| compound | symmetry | system | theory | remark | result | lab value |
|---|---|---|---|---|---|---|
| tetragonal TiRuAgGa | I-4m2, #119 | - | PBE | - | mean density of states in a window of roughly ±0.2 eV centred on E_F 0.639 states/eV per atom; Fermi-surface average of v_F 3.597 10⁵ m/s | - |
| Au | - | under biaxial strain of -1.5% in the (110) plane | PBEsol | - | mean density of states in a window of roughly ±0.2 eV centred on E_F 0.284 states/eV per atom; Fermi-surface average of v_F 13.46 10⁵ m/s; Drude ħω_p (rms average over x, y and z) 8.941 eV; ρ × λ (directional average) 8.373 10⁻¹⁶ Ω m²; mean in-plane normal stress in the tension-positive convention -0.850 GPa | unstrained Au (Fm-3m): plasma energy 8.9 eV (Drude fit with constant interband permittivity) |
| Ti2RuCu | P4/mmm | - | PBEsol | - | mean density of states in a window of roughly ±0.2 eV centred on E_F 0.972 states/eV per atom; Fermi-surface average of v_F 2.577 10⁵ m/s; G_H 67.00 GPa; E_Hill 179.1 GPa; C11 282.2 GPa; C12 147.8 GPa | - |
| VFe2In | Fm-3m | on the lattice of VFe2Al | LDA | doubtful: the average over energy may be far from the value at the Fermi level itself, and can even change the other way | mean density of states in a window of roughly ±0.2 eV centred on E_F 0.343 states/eV per atom | - |